Calculated properties

With r2SCAN meta-GGA, we obtain for YLaO4 in Cm a min. internuclear distance of 1.487 Å.
Calculations on a (11-20) film of VO (about 9 Å thick) with r2SCAN meta-GGA (remark: doubtful: the cells may be in different spin or electronic states, so their differences needn't come from the stated change) yield a magnetic moment of 0.64 μ_B/atom.
With r2SCAN+D4, we obtain for the neutral tellurium vacancy (V_Te) in vacancy-ordered double perovskite cesium tellurium bromide (36-atom cell, from the pure elements) a formation energy E_f of 4.15 eV.
With PET-OMat-S (machine-learned potential), we obtain for CoNiTi4 in P4/mmm an average volume per atom of 14.5 Å³/atom.
With GGA-PBEsol, we obtain for CrMo2CN2 in P-6m2 a stiffness matrix element C33 of 877.8 GPa, a stiffness matrix element C44 of 181.4 GPa, a Poisson's ratio (Voigt–Reuss–Hill average) of 0.248, a speed of sound (longitudinal, polycrystalline) of 8.969 km/s, a transverse sound velocity vt of the polycrystalline aggregate of 5.193 km/s and a Debye temperature ΘD from the average sound velocity of 814.9 K.
With DFT-LDA, we obtain for W substituting for Cd in CdP2 in Pna21 (1 in 8) (remark: doubtful: it includes the strain energy of another functional's geometry) a substitution energy of 2.51 eV.
With r2SCAN meta-GGA, we obtain for AlAuNiHf in P-3m1 a heat of formation of -0.61 eV/atom.
With rVV10, we obtain for a neutral oxygen interstitial (O_i) in Mo3TiSe7Te in P1 (24-atom cell, from the pure elements) a formation energy E_f of -1.63 eV.